Computed values

When the V(O)–V(Si) complex in α-quartz SiO2 (charge -1, spin 1/2, about C1 symmetry, nucleus: O with 2 Si at 1.60 to 1.65 Å, 2.7 Å from the atom with the most spin) is calculated with HSE06, the ¹⁷O isotropic hyperfine coupling constant is -5.69 MHz, the electron–nuclear dipolar coupling constant T for ¹⁷O (A∥ = A_iso + 2T) is -1.72 MHz, the electric quadrupole interaction constant eQV_zz/h of O-17 is -5.69 MHz, the nuclear quadrupole coupling asymmetry η is 0.13, the atomic spin population (Voronoi partitioning) is 0.009 electrons and the s contribution to the site's PAW-sphere spin magnetisation is 0.001 electrons.
When the La(Hf)–V(O) complex in m-HfO2 (charge 0, spin 1/2, on the O site with 3 Hf at a mean 2.08 Å, about C1 symmetry, nucleus: O with 4 Hf at 2.12 to 2.29 Å, 2.12 Å from the atom with the most spin) is calculated with r²SCAN on HSE06 geometries (remark: in a test radical the isotropic part was over 25% off the all-electron value), the ¹⁷O isotropic hyperfine coupling constant is -20.0 MHz and the electron–nuclear dipolar coupling constant T for ¹⁷O (A∥ = A_iso + 2T) is -2.09 MHz.
When Zn on Al's site in α-Al2O3 [R-3c] (charge 0, spin 1/2, about C1 symmetry, nucleus: O with 3 Al at 1.85 to 1.96 Å and 1 Zn at 1.92 Å, 3.94 Å from the atom with the most spin) is calculated with PBEsol on HSE06 geometries (remark: not a gapped ground state in this method), the ¹⁷O isotropic hyperfine coupling constant is -16.0 MHz, the electron–nuclear dipolar coupling constant T for ¹⁷O (A∥ = A_iso + 2T) is -23.3 MHz, the electric quadrupole interaction constant eQV_zz/h of O-17 is -3.63 MHz and the atomic spin population (Voronoi partitioning) is 0.143 electrons.
We ran DD-PBE0 on HSE06 geometries on the N(O)–V(Zn) complex in wurtzite ZnO [P63mc] (charge +1, spin 1, about C1 symmetry, nucleus: O with 1 N at 1.24 Å, part of the defect, 1.24 Å from the atom with the most spin) and found that its ¹⁷O isotropic hyperfine coupling constant is -34.5 MHz, its electron–nuclear dipolar coupling constant T for ¹⁷O (A∥ = A_iso + 2T) is 39.6 MHz, its electric quadrupole interaction constant eQV_zz/h of O-17 is -5.79 MHz and its atomic spin population (Voronoi partitioning) is 0.856 electrons.